Pt(MeCp)(CH3)2 adsorbed on Pt(111) by rev-vdW-DF2 => minimum Pt-Pt bond length between adsorbate and surface 2.62 Å, smallest bond length between C of the adsorbate and Pt of the surface 2.10 Å, largest Pt-C bond length inside the adsorbate 2.08 Å, longest C–C bond in the adsorbed species 1.52 Å
Pt(CH$_2$CHCH$_2$)(CH$_2$CHCH) on the Si-terminated PtSi(011) surface (axes b < a < c) by rev-vdW-DF2 => minimum Pt-Pt bond length between adsorbate and surface 2.79 Å, smallest bond length between Pt of the adsorbate and Si of the surface 2.95 Å, smallest bond length between C of the adsorbate and Si of the surface 1.85 Å, largest Pt-C bond length inside the adsorbate 2.28 Å, longest C–C bond in the adsorbed species 1.52 Å